rev-vdW-DF2 predicts that CH2* → CH* + H* on Mo(321) (remark: not checked against measurements) has an energy change of the surface reaction, each species adsorbed on its own of -0.69 eV.
optB88-vdW//rev-vdW-DF2 predicts that the reaction CH3CH2CHCH2* → CH3CHCHCH2* + H* on Ru(10-11) (remark: not checked against measurements) has an energy change of the surface reaction, each species adsorbed on its own of -0.49 eV.